Task: estimate the ωB97M-V//ωB97X-D3(BJ) result for the gas-phase dissociation SnCl2(NHMe2)⁺ → SnCl(NHMe2)⁺ + Cl (remark: not checked against measurements).
Answer: 0 K dissociation energy 1.69 eV

Q: What does ωB97M-V//ωB97X-D3(BJ) give for the gas-phase dissociation Nb(OEt)⁻ → Nb⁻ + OEt (remark: not checked against measurements; an atom's spin-orbit lowering may be too small; a structure keeps a stray imaginary mode)?
A: The 0 K dissociation energy is 4.12 eV.

Q: What does ωB97M-V//ωB97X-D3(BJ) give for the neutral loss of CoCl(OH) from rearranged gaseous CoCl$_2$(OH)⁺ yielding Cl⁺ (remark: not checked against measurements; unsure, as CCSD(T) disagrees)?
A: The 0 K dissociation energy is 4.47 eV.

Q: What does ωB97M-V//ωB97X-D3(BJ) give for the gas-phase dissociation GaMe2(StBu)⁻ → GaMe(StBu)⁻ + CH3 (remark: not checked against measurements)?
A: The 0 K dissociation energy is 1.65 eV.

Task: estimate the ωB97M-V//ωB97X-D3(BJ) result for the gas-phase dissociation C2HF⁻ → CF + CH⁻ (parent molecule: fluoroacetylene) (remark: not checked against measurements; the ion is at best metastable).
Answer: 0 K dissociation energy 5.95 eV

Task: estimate the ωB97M-V//ωB97X-D3(BJ) result for the gas-phase dissociation BMe2Et⁺ → BMeEt + CH3⁺ (remark: not checked against measurements).
Answer: 0 K dissociation energy 4.90 eV

Q: What does ωB97M-V//ωB97X-D3(BJ) give for the gas-phase dissociation ScCl2(OiPr)⁺ → ScCl(OiPr) + Cl⁺ (remark: not checked against measurements)?
A: The 0 K dissociation energy is 8.53 eV.

Task: estimate the ωB97M-V//ωB97X-D3(BJ) result for the gas-phase dissociation GaOCl⁺ → GaO⁺ + Cl (remark: not checked against measurements; unsure, as CCSD(T) disagrees).
Answer: 0 K dissociation energy 3.42 eV

Q: What does ωB97M-V//ωB97X-D3(BJ) give for the unimolecular decomposition AlH$_2$(SH)⁻ → H + AlH(SH)⁻ in vacuum (remark: not checked against measurements)?
A: The 0 K dissociation energy is 2.35 eV.

Q: What does ωB97M-V//ωB97X-D3(BJ) give for the reaction CrO$_2$(OH)$_2$⁺(g) → CrO$_2$(OH)⁺(g) + OH(g) (remark: not checked against measurements; the double hybrid and the other functionals disagree)?
A: The 0 K dissociation energy is 2.52 eV.

Task: estimate the ωB97M-V//ωB97X-D3(BJ) result for BH(OH)⁻(g) → BH⁻(g) + OH(g) (remark: not checked against measurements).
Answer: 0 K dissociation energy 5.52 eV

Task: estimate the ωB97M-V//ωB97X-D3(BJ) result for the unimolecular decomposition CrO$_2$I$_2$⁻ → O + CrOI$_2$⁻ in vacuum (remark: not checked against measurements; unsure, as CCSD(T) disagrees; the double hybrid and the other functionals disagree).
Answer: 0 K dissociation energy 4.46 eV

Q: What does ωB97M-V//ωB97X-D3(BJ) give for WO$_2$Br$_2$⁺ → WOBr$_2$⁺ + O (gas phase) (remark: not checked against measurements)?
A: The 0 K dissociation energy is 4.14 eV.

Task: estimate the ωB97M-V//ωB97X-D3(BJ) result for the dissociation of gaseous SeO$_2$Br$_2$⁺ into SeO$_2$Br and Br⁺ (remark: not checked against measurements; the ion is at best metastable).
Answer: 0 K dissociation energy 2.08 eV

Q: What does ωB97M-V//ωB97X-D3(BJ) give for the gas-phase dissociation Ru(Me-amd)(CO)2⁻ → Ru(Me-amd)(CO)⁻ + CO (Me-amd: N,N'-dimethylacetamidinato) (remark: not checked against measurements)?
A: The 0 K dissociation energy is 2.73 eV.

Q: What does ωB97M-V//ωB97X-D3(BJ) give for the gas-phase dissociation CF3CH2OH⁻ (in loosely held pieces) → CF3CH2 + OH⁻ (parent molecule: 2,2,2-trifluoroethanol) (remark: not checked against measurements; the ion is at best metastable)?
A: The 0 K dissociation energy is 2.01 eV.

Task: estimate the ωB97M-V//ωB97X-D3(BJ) result for the gas-phase reaction MoF$_3$Cl$_3$⁻ → MoF$_2$Cl$_3$ + F⁻ (remark: not checked against measurements).
Answer: 0 K dissociation energy 4.46 eV

Task: estimate the ωB97M-V//ωB97X-D3(BJ) result for anion dissociation (MoCl(CO)2⁻ → Mo(CO)2⁻ + Cl, gas phase) (remark: not checked against measurements; unsure, as CCSD(T) disagrees).
Answer: 0 K dissociation energy 5.65 eV

Task: estimate the ωB97M-V//ωB97X-D3(BJ) result for IrBr(CO)$_3$⁻(g) → IrBr(CO)$_2$⁻(g) + CO(g) (remark: not checked against measurements).
Answer: 0 K dissociation energy 1.00 eV

Task: estimate the ωB97M-V//ωB97X-D3(BJ) result for the gas-phase reaction TaH$_2$F$_2$⁻ → TaHF$_2$ + H⁻ (remark: not checked against measurements; a ground state's spin is unsure).
Answer: 0 K dissociation energy 3.02 eV

Q: What does ωB97M-V//ωB97X-D3(BJ) give for the gas-phase dissociation MoCl5(SMe2)⁻ → MoCl4(SMe2) + Cl⁻ (remark: not checked against measurements; far from the other functionals)?
A: The 0 K dissociation energy is 2.08 eV.

Q: What does ωB97M-V//ωB97X-D3(BJ) give for the unimolecular decomposition CHFCl⁻ → H + CFCl⁻ in vacuum (remark: not checked against measurements)?
A: The 0 K dissociation energy is 3.33 eV.

Q: What does ωB97M-V//ωB97X-D3(BJ) give for the gas-phase dissociation AlMe3(PH3)⁻ → AlMe2(PH3) + CH3⁻ (remark: not checked against measurements; the ion is at best metastable; a dipole-bound anion wouldn't show in this basis)?
A: The 0 K dissociation energy is 3.38 eV.

Q: What does ωB97M-V//ωB97X-D3(BJ) give for the gas-phase dissociation IrCp(CO)2⁻ → Ir(CO)2 + Cp⁻ (remark: not checked against measurements)?
A: The 0 K dissociation energy is 2.31 eV.